First-principles data

Compound, Space group, Case, Method, Remark, Result
tetragonal (P42/nmc) ZrO2 with Sr on 3.12% of the cation sites and Ta on 6.25% of the cation sites, -, "stress-free, one quasi-random Zr29Ta2SrO64 cell", r2SCAN+rVV10, not checked against measurements, shortest lattice parameter of the pseudocubic cell 5.088 Å; intermediate pseudo-cubic cell parameter 5.102 Å; length of the longest pseudocubic cell edge 5.210 Å
clean α-Al2O3(0001) surface, -, "band of the symmetric N-C stretch of CH3 bonded to N (mixed with the rock of CH3 bonded to N; one mode per cell) at the reacting site after the step SiMe3(NMe2) → SiMe3* + NMe2*, cell covering 1.4 square nanometres", rev-vdW-DF2, the product may have lower forms, mean length of the bonds involved in the stretch 1.449 Å
NiPZr4, "P4/mcc, No. 124", r2SCAN-optimized geometry, r2SCAN with spin–orbit coupling + Boltzmann transport with a constant mean free path, not checked against measurements, "relative resistivity change in a transverse magnetic field (orbital effect, averaged over three axes, B times mean free path of 100 T nm) 5.2 %; relative resistivity change in a transverse magnetic field (orbital effect, averaged over three axes, B times mean free path of 1000 T nm) 110 %; three-axis-averaged longitudinal orbital magnetoresistance at Bλ = 100 T·nm 1.9 %; three-axis-averaged longitudinal orbital magnetoresistance at Bλ = 1000 T·nm 26 %"
TiSi2, Fddd, "Pd migration by the interstitial mechanism, axes a < b < c", PBEsol on r2SCAN geometries, not checked against measurements, migration energy for three-dimensional diffusion 0.95 eV; highest saddle-point energy along the Pd diffusion path relative to bulk Pd 3.12 eV